Computed values

We ran r2SCAN+rVV10 on the etch step (*O)2Si(OH)2 + HF(g) → (*O)SiF(OH)2 + *OH (HF breaking the Si-O back bond, with a neighbouring group of the surface as the proton's relay) on OH-covered amorphous SiO₂ (4.1 nm⁻²) (one Si at the site coordinated before the step to O at 1.60, 1.63, 1.64 and 1.64 Å, 1.45 nm² simulation cell) (remark: one patch of a glass that a learned potential made; one site of one small amorphous model; the surface is metastable, as it has a lower form) and found that its net Bader charge on the reacting Si atom at the saddle point is 3.35 e and its net Bader charge on the reacting F atom at the saddle point is -0.86 e.